Q: What does r2SCAN+rVV10 shifted to the HSE06 gap give for K2In2Te3 (space group C2/m)?
A: The refractive index extrapolated to infinite wavelength is 2.54, the electronic dielectric constant is 6.46, the n at 589 nm is 2.97, the birefringence in the long-wavelength limit is 0.057, the birefringence at 589 nm is 0.048 and the absorption threshold for vertical transitions at α = 1 μm⁻¹ is 1.79 eV.